Calculated properties

When ordered Mg0.25Cd0.5Hg0.25S0.25Se0.75 in Pm is calculated with MACE-MPA-0 (machine-learned potential), the bulk modulus is 42 GPa.
We ran DFT-PBEsol on Al3WNb2 in R-3m and found that its bulk modulus is 178 GPa.
When AlFeCo2 in P4/mmm is calculated with DFT-PBEsol, the bulk modulus is 205 GPa.
We ran PET-MAD-S 1.6 (machine-learned potential) on ordered Sc0.25Al0.5Ga0.25N in Pmm2 and found that its bulk modulus is 183 GPa.
When Cu4ScMg in F-43m is calculated with PET-OMat-S (machine-learned potential), the bulk modulus is 97 GPa.
When AgTiZr in P4/mmm is calculated with DFT-PBEsol, the bulk modulus is 117 GPa.
When Cu2V in Immm is calculated with DFT-PBEsol, the bulk modulus is 187 GPa.
We ran DFT-PBEsol on In2Au4AsBi in I4/mmm and found that its bulk modulus is 87 GPa.